Simulation summary

* CoSi2 [Fm-3m], randomly placed Pd atoms on Co sites, 2.9 per 100 lattice sites, or 9% of the Co sites: DFT (PBEsol) density of states at the Fermi level 0.30 states/(eV atom)
* Os2Al3 [I4/mmm], isolated 0.67 nm thick (101) slab, 11 atomic layers, both faces Al-terminated and cut 0.59 Å above the next Al layer: PBEsol + non-self-consistent spin-orbit coupling on rescaled r2SCAN geometries density of states at the Fermi level 0.617 states/(eV atom)
* titanium disilicide [Cmcm], free-standing wire, 0.45 nm across and running along [100],, 4 atoms per repeat, as TiSi3: PBEsol on rescaled r2SCAN geometries (remark: partly reconstructed from the ideal cut) density of states at the Fermi level 0.716 states/(eV atom)
* NiSi [Pnma], free-standing 1.11 nm thick (001) film, 16 atomic layers, both faces Si-terminated and cut 0.59 Å above the next Ni layer, with 5.9 Cl atoms/nm² adsorbed in an ordered layer on the top face: RPBE on rescaled r2SCAN geometries density of states at the Fermi level (per atom of the conductor) 0.406 states/(eV atom)
* elemental ruthenium [P63/mmc], argon atoms randomly occupying ruthenium lattice sites, 6.2 per 100 lattice sites: r2SCAN on PBEsol geometries density of states at the Fermi level 0.86 states/(eV atom)
* HfSi2 [Cmcm], free-standing 1.09 nm thick (001) film, 6 atomic layers: r2SCAN meta-GGA density of states at the Fermi level 0.209 states/(eV atom)
* amorphous-phase Ru50Ti50, melt-quenched: DFT (PBEsol) (remark: a learned potential made the glass) density of states at the Fermi level 0.82 states/(eV atom)
* diplatinum silicide [I4/mmm], isolated 0.81 nm thick (112) slab, 4 atomic layers: PBEsol on rescaled r2SCAN geometries density of states at the Fermi level 0.366 states/(eV atom)
* Al3Hf [I4/mmm], isolated 2.35 nm thick (112) slab, D022 structure, 10 atomic layers: r2SCAN meta-GGA density of states at the Fermi level 0.378 states/(eV atom)
* titanium [P63/mmc], free-standing wire, 0.79 nm across and running along [0001],, 13 atoms per repeat: r2SCAN meta-GGA (remark: partly reconstructed from the ideal cut; a lower magnetic state may have been missed; magnetic here, unlike the bulk, perhaps spuriously) density of states at the Fermi level 0.514 states/(eV atom)
* OsSi [Pm-3m], free-standing 3.95 nm thick (110) film, 19 atomic layers: PBEsol on rescaled r2SCAN geometries density of states at the Fermi level 0.238 states/(eV atom)
* NiAl [Pm-3m], randomly placed Rh atoms on Ni sites, 2.8 per 100 lattice sites, or 6% of the Ni sites: LDA on PBEsol geometries density of states at the Fermi level 0.41 states/(eV atom)
* Ta2Si [I4/mcm], free-standing 0.63 nm diameter [100] nanowire, 12 atoms per repeat, as Ta8Si4: RPBE on rescaled r2SCAN geometries density of states at the Fermi level 0.545 states/(eV atom)
* copper dialuminide [I4/mcm], isolated 0.8 nm thick (100) slab, 8 atomic layers, both faces Al-terminated and cut 1.09 Å above the next Al layer, with 3.5 N atoms/nm² adsorbed in an ordered layer on the top face: RPBE on rescaled r2SCAN geometries (remark: partly reconstructed from the ideal cut) density of states at the Fermi level (per atom of the conductor) 0.392 states/(eV atom)
* copper [Fm-3m], chlorine atoms randomly occupying copper lattice sites, 12.0 per 100 lattice sites: r2SCAN on PBEsol geometries (remark: the lattice partly rebuilt itself on relaxing; a cell changed shape, which a film might not allow) density of states at the Fermi level 0.25 states/(eV atom)
* elemental rhodium [Fm-3m], isolated 1.21 nm thick (110) slab, 9 atomic layers, with 9.8 N atoms/nm² adsorbed in an ordered layer on the top face: PBEsol on rescaled r2SCAN geometries (remark: functionals differ widely on its moments) density of states at the Fermi level (per atom of the conductor) 1.60 states/(eV atom)
* wolfram [Im-3m], hafnium atoms randomly occupying tungsten lattice sites, 3.0 per 100 lattice sites: r2SCAN on PBEsol geometries density of states at the Fermi level 0.39 states/(eV atom)
* iridium [Fm-3m], tantalum atoms randomly occupying iridium lattice sites, 12.0 per 100 lattice sites: LDA on PBEsol geometries density of states at the Fermi level 0.80 states/(eV atom)
* dicobalt silicide [Pnma], cobalt atoms randomly occupying silicon lattice sites, 6.2 per 100 lattice sites, or 19% of the Si sites, begun with parallel moments: r2SCAN on PBEsol geometries (remark: any ferromagnetism of this host is weak, and may not be real; this functional tends to overestimate metals' moments) density of states at the Fermi level 0.56 states/(eV atom)
* platinum dialuminide [Fm-3m], isolated 1.08 nm thick (100) slab, 7 atomic layers, both faces Al-terminated: r2SCAN meta-GGA density of states at the Fermi level 0.501 states/(eV atom)
* nickel [Fm-3m], isolated 0.4 nm thick (111) slab, 2 atomic layers: r2SCAN on rescaled PBEsol geometries density of states at the Fermi level 1.12 states/(eV atom)
* NbP [I41md], free-standing 0.66 nm thick (112) film, 6 atomic layers, unlike faces with the top one Nb-terminated, with 3.4 Cl atoms/nm² adsorbed in an ordered layer on the top face: r2SCAN meta-GGA (remark: magnetic here, unlike the bulk, perhaps spuriously; functionals differ widely on its moments) density of states at the Fermi level (per atom of the conductor) 0.524 states/(eV atom)
* FeSi2 [P4/mmm], randomly placed Si atoms on Fe sites, 6.2 per 100 lattice sites, or 19% of the Fe sites, begun with parallel moments: r2SCAN on PBEsol geometries (remark: a cell changed shape, which a film might not allow; this functional tends to overestimate metals' moments) density of states at the Fermi level 0.25 states/(eV atom)